Computed values

At the scalar-relativistic ωB97M-V level, the Cr–Ru pair (neutral atoms, isolated) (lowest-energy state found, zero impact parameter, as a function of c.m. collision energy) (remark: not checked against measurements) shows a minimum approach distance at an energy of 1000 eV of 0.595 Å and a minimum approach distance at an energy of 3000 eV of 0.413 Å.
According to scalar-relativistic LDA, a pair of neutral Ga atoms in vacuum (lowest-energy state found, zero impact parameter, as a function of c.m. collision energy) (remark: not checked against measurements) has a minimum approach distance at an energy of 1000 eV of 0.567 Å and a minimum approach distance at an energy of 3000 eV of 0.3959 Å.
At the scalar-relativistic r2SCAN level, the Ru–Re pair (neutral atoms, isolated) (lowest-energy state found, zero impact parameter, as a function of c.m. collision energy) (remark: not checked against measurements; lacks spin-orbit coupling, which matters here) shows a minimum approach distance at an energy of 1 eV of 1.685 Å, a minimum approach distance at an energy of 3 eV of 1.636 Å, a minimum approach distance at an energy of 10 eV of 1.525 Å, a minimum approach distance at an energy of 30 eV of 1.370 Å and a minimum approach distance at an energy of 100 eV of 1.157 Å.
According to scalar-relativistic ωB97M-V, the Rh–Pt pair (neutral atoms, isolated) (lowest-energy state found, zero impact parameter, as a function of c.m. collision energy) (remark: not checked against measurements; lacks spin-orbit coupling, which matters here) has a minimum approach distance at an energy of 1 eV of 1.854 Å, a minimum approach distance at an energy of 3 eV of 1.782 Å, a minimum approach distance at an energy of 10 eV of 1.634 Å, a minimum approach distance at an energy of 30 eV of 1.440 Å and a minimum approach distance at an energy of 100 eV of 1.193 Å.